Relaxed structures from a DFT study of SiI2N(CH3)2 adsorbed on Si-terminated HfSi(210) (axes b < c < a)

They can include metastable forms and reference structures, such as a clean host or a free molecule. Learned potentials proposed many of the starting structures, and made any amorphous part.

A slab (C2H6Hf24I2NSi25), relaxed in rev-vdW-DF2 with the first 20 atoms held:
60
Lattice="11.48 0 0 -4.7718 9.3161 0 0 0 25" pbc="T T F"
Si 0.788 1.233 6
Si 4.815 4.577 6
Si -1.598 5.891 6
Si 2.429 9.235 6
Hf 9.566 1.217 6.156
Hf 3.223 2.393 6.156
Hf 7.18 5.875 6.156
Hf 0.837 7.051 6.156
Hf 6.514 2.595 6.669
Hf 0.172 3.771 6.669
Hf 4.129 7.253 6.669
Hf -2.214 8.428 6.669
Si 4.923 0.411 6.825
Si 8.95 3.754 6.825
Si 2.537 5.069 6.825
Si 6.564 8.412 6.825
Si 2.329 3.303 8.543
Si 7.395 4.618 8.543
Si -0.057 7.961 8.543
Si 5.009 9.276 8.543
Hf 2.304 9.28 8.739
Hf 0.736 1.118 8.774
Hf 4.694 4.615 8.751
Hf -1.649 5.777 8.756
Hf 4.036 1.345 9.205
Hf 9.184 2.479 9.242
Hf 1.648 6.003 9.23
Hf 6.8 7.145 9.247
Si 4.071 7.187 9.343
Si 6.466 2.521 9.389
Si 0.071 3.78 9.41
Si -2.317 8.433 9.394
Hf 2.25 3.401 11.174
Hf 7.399 4.532 11.19
Hf -0.128 7.99 11.18
Hf 5.017 9.188 11.184
Si 4.992 3.386 11.323
Si -2.532 6.736 11.314
Si 2.591 7.993 11.285
Si -0.115 2.081 11.363
Hf 4.362 5.925 11.616
Hf 1.6 0.079 11.797
Hf 6.723 1.235 11.794
Si 3.932 1.345 11.876
Hf -0.798 4.757 11.875
Si 9.055 2.483 12.02
Si 1.657 5.887 12.028
Si 6.675 7.173 12.069
Si -0.019 9.12 13.494
N 6.153 0.811 14.13
H 5.128 2.664 14.333
H 2.533 8.353 14.377
I -1.079 4.871 14.64
I 2.31 0.093 14.789
C 7.155 0.004 14.877
H 8.115 0.544 14.898
C 5.883 2.071 14.865
H 6.812 2.657 14.947
H 5.511 1.851 15.881
H 2.046 9.144 15.913

A slab (C2H6Hf24I2NSi25), relaxed in rev-vdW-DF2 with the first 20 atoms held:
60
Lattice="11.48 0 0 -4.7718 9.3161 0 0 0 25" pbc="T T F"
Si 0.788 1.233 6
Si 4.815 4.577 6
Si -1.598 5.891 6
Si 2.429 9.235 6
Hf 9.566 1.217 6.156
Hf 3.223 2.393 6.156
Hf 7.18 5.875 6.156
Hf 0.837 7.051 6.156
Hf 6.514 2.595 6.669
Hf 0.172 3.771 6.669
Hf 4.129 7.253 6.669
Hf -2.214 8.428 6.669
Si 4.923 0.411 6.825
Si 8.95 3.754 6.825
Si 2.537 5.069 6.825
Si 6.564 8.412 6.825
Si 2.329 3.303 8.543
Si 7.395 4.618 8.543
Si -0.057 7.961 8.543
Si 5.009 9.276 8.543
Hf 4.692 4.621 8.747
Hf 0.74 1.115 8.75
Hf -1.649 5.768 8.754
Hf 2.304 9.273 8.759
Hf 4.03 1.341 9.221
Hf 9.186 2.477 9.24
Hf 1.648 6.006 9.245
Hf 6.791 7.145 9.248
Si -2.313 8.423 9.343
Si 6.461 2.524 9.399
Si 0.076 3.77 9.351
Si 4.072 7.185 9.405
Hf 2.236 3.355 11.172
Hf 7.376 4.534 11.211
Hf -0.145 8.023 11.175
Hf 4.995 9.212 11.187
Si -0.135 2.095 11.332
Si 4.934 3.32 11.263
Si -2.529 6.763 11.319
Si 2.568 7.994 11.363
Hf 1.59 0.103 11.615
Hf -0.804 4.763 11.634
Hf 6.739 1.258 11.79
Hf 4.362 5.887 11.782
Si 3.956 1.232 12.021
Si 9.09 2.539 12.022
Si 6.679 7.254 12.029
Si 1.579 5.879 12.059
Si 7.114 4.427 13.833
H -1.881 5.678 13.919
I 4.602 5.221 14.647
I 6.577 1.699 14.683
C -2.036 5.388 14.976
N 8.075 4.93 15.172
H -1.296 4.615 15.26
H -1.843 6.295 15.577
C 7.748 4.72 16.576
H 6.71 4.385 16.687
H 8.407 3.954 17.024
H 7.872 5.659 17.143

A slab (C2H6Hf24I2NSi25), relaxed in rev-vdW-DF2 with the first 20 atoms held:
60
Lattice="11.48 0 0 -4.7718 9.3161 0 0 0 25" pbc="T T F"
Si 0.788 1.233 6
Si 4.815 4.577 6
Si -1.598 5.891 6
Si 2.429 9.235 6
Hf 9.566 1.217 6.156
Hf 3.223 2.393 6.156
Hf 7.18 5.875 6.156
Hf 0.837 7.051 6.156
Hf 6.514 2.595 6.669
Hf 0.172 3.771 6.669
Hf 4.129 7.253 6.669
Hf -2.214 8.428 6.669
Si 4.923 0.411 6.825
Si 8.95 3.754 6.825
Si 2.537 5.069 6.825
Si 6.564 8.412 6.825
Si 2.329 3.303 8.543
Si 7.395 4.618 8.543
Si -0.057 7.961 8.543
Si 5.009 9.276 8.543
Hf 4.692 4.619 8.742
Hf 2.303 9.282 8.736
Hf 0.74 1.114 8.753
Hf -1.651 5.765 8.764
Hf 4.032 1.343 9.226
Hf 9.171 2.49 9.241
Hf 1.634 6 9.219
Hf 6.799 7.146 9.23
Si 4.067 7.185 9.332
Si -2.306 8.42 9.341
Si 6.459 2.53 9.406
Si 0.07 3.768 9.387
Hf 2.257 3.345 11.164
Hf -0.134 8.005 11.175
Hf 5.003 9.191 11.159
Si -0.106 2.077 11.326
Si 4.95 3.306 11.298
Si 2.587 7.97 11.276
Hf 7.369 4.523 11.424
Si -2.514 6.729 11.352
Hf 1.591 0.084 11.611
Hf 4.365 5.899 11.6
Hf 6.709 1.186 11.761
Hf -0.748 4.751 11.78
Si 3.938 1.216 12.017
Si 9.072 2.445 11.977
Si 1.665 5.886 12.016
Si 6.645 7.251 11.979
N 7.232 4.597 13.888
H 5.443 3.41 14.013
Si 8.437 3.17 14.152
H 5.22 5.183 14.2
H -2.849 6.189 14.226
C 5.879 4.319 14.437
I 6.654 0.768 14.589
I -0.438 4.601 14.626
C 7.699 5.797 14.642
H 6.927 6.58 14.575
H 5.908 4.224 15.538
H 7.853 5.549 15.708

A slab (C2H6Hf24I2NSi25), relaxed in rev-vdW-DF2 with the first 20 atoms held:
60
Lattice="11.48 0 0 -4.7718 9.3161 0 0 0 25" pbc="T T F"
Si 0.788 1.233 6
Si 4.815 4.577 6
Si -1.598 5.891 6
Si 2.429 9.235 6
Hf 9.566 1.217 6.156
Hf 3.223 2.393 6.156
Hf 7.18 5.875 6.156
Hf 0.837 7.051 6.156
Hf 6.514 2.595 6.669
Hf 0.172 3.771 6.669
Hf 4.129 7.253 6.669
Hf -2.214 8.428 6.669
Si 4.923 0.411 6.825
Si 8.95 3.754 6.825
Si 2.537 5.069 6.825
Si 6.564 8.412 6.825
Si 2.329 3.303 8.543
Si 7.395 4.618 8.543
Si -0.057 7.961 8.543
Si 5.009 9.276 8.543
Hf 0.747 1.107 8.748
Hf 2.31 9.271 8.749
Hf 4.692 4.605 8.753
Hf -1.642 5.77 8.764
Hf 4.03 1.348 9.234
Hf 9.188 2.487 9.238
Hf 1.643 6.003 9.236
Hf 6.797 7.138 9.199
Si 0.081 3.761 9.341
Si 6.467 2.516 9.412
Si 4.071 7.171 9.399
Si -2.311 8.431 9.389
Hf 2.263 3.363 11.178
Hf 7.428 4.517 11.169
Hf -0.122 8.03 11.184
Hf 4.981 9.191 11.195
Si -0.118 2.076 11.314
Si 4.974 3.355 11.348
Si -2.439 6.732 11.35
Si 2.557 7.989 11.303
Hf -0.762 4.732 11.625
Hf 1.608 0.087 11.788
Hf 4.369 5.936 11.804
Si 6.761 7.099 11.841
Hf 6.752 1.249 11.867
Si 3.965 1.257 12.03
Si 9.106 2.56 12.027
Si 1.599 5.886 12.049
Si 5.435 8.143 13.527
N 4.71 6.564 14.153
H 6.516 5.444 14.319
H 2.858 7.57 14.496
I 6.586 1.224 14.66
I -3.61 9.002 14.721
H 5.054 4.609 14.922
C 5.57 5.58 14.858
C 3.489 6.807 14.969
H 2.914 5.872 15.052
H 5.79 5.93 15.882
H 3.763 7.15 15.982

A slab (C2H6Hf24I2NSi25), relaxed in rev-vdW-DF2 with the first 20 atoms held:
60
Lattice="11.48 0 0 -4.7718 9.3161 0 0 0 25" pbc="T T F"
Si 0.788 1.233 6
Si 4.815 4.577 6
Si -1.598 5.891 6
Si 2.429 9.235 6
Hf 9.566 1.217 6.156
Hf 3.223 2.393 6.156
Hf 7.18 5.875 6.156
Hf 0.837 7.051 6.156
Hf 6.514 2.595 6.669
Hf 0.172 3.771 6.669
Hf 4.129 7.253 6.669
Hf -2.214 8.428 6.669
Si 4.923 0.411 6.825
Si 8.95 3.754 6.825
Si 2.537 5.069 6.825
Si 6.564 8.412 6.825
Si 2.329 3.303 8.543
Si 7.395 4.618 8.543
Si -0.057 7.961 8.543
Si 5.009 9.276 8.543
Hf 2.305 9.28 8.739
Hf 0.74 1.113 8.754
Hf 4.689 4.607 8.751
Hf -1.647 5.763 8.762
Hf 4.03 1.34 9.232
Hf 1.653 5.994 9.237
Hf 6.79 7.139 9.243
Hf 9.181 2.487 9.258
Si -2.311 8.417 9.339
Si 6.459 2.523 9.396
Si 0.079 3.762 9.358
Si 4.072 7.173 9.381
Hf 2.237 3.327 11.175
Hf 7.367 4.532 11.198
Hf -0.177 8.018 11.159
Si 2.551 7.992 11.2
Hf 4.985 9.19 11.177
Si -0.162 2.074 11.344
Si 4.947 3.332 11.345
Si -2.532 6.739 11.356
Hf 1.586 0.091 11.613
Hf -0.859 4.707 11.629
Hf 6.731 1.19 11.751
Hf 4.358 5.925 11.766
Si 3.952 1.216 12.038
Si 6.678 7.209 12.029
Si 9.021 2.537 12.073
Si 1.517 5.835 12.052
Si 2.325 6.617 14.086
N 4.087 6.124 14.193
H 3.59 4.04 14.285
H 5.317 4.43 14.52
H 4.921 8.06 14.544
I 2.107 9.269 14.539
C 4.288 4.751 14.746
H 5.998 6.689 14.904
C 4.961 7.048 14.965
H 4.133 4.748 15.838
H 4.648 7.077 16.024
I 1.111 5.633 16.079
